Crystal, Case, Functional, Remark, A_iso(²⁹Si) [MHz], Anisotropic HF interaction constant b for ²⁹Si (defined by A∥ = a + 2b) [MHz]
4H-silicon carbide, "substitutional Ti impurity at the Si site adjacent to Si on the C site (Ti(Si)–Si(C)), 4H polytype, charge +3, spin 1/2, on the quasi-cubic site of C and the quasi-cubic site of Si, about Cs symmetry, nucleus: Si with 4 C at 1.88 to 1.91 Å, 5.08 Å from the atom with the most spin, mean of 2 alike", PBEsol on HSE06 geometries, the ground state is unsure; the isotropic part lacks core polarization, -13.0, -2.32
silicon (Si), "substitutional S impurity adjacent to a substitutional Pt impurity (S(Si)–Pt(Si)), charge 0, spin 1, about C3v symmetry, nucleus: Si with 4 Si at 2.36 Å, 3.8 Å from the atom with the most spin, mean of 6 alike", HSE06 hybrid DFT, "the ground state is unsure; sensitive to the k-mesh; rough, as it's sensitive to the k-mesh; the isotropic part lacks core polarization", -20.8, -1.94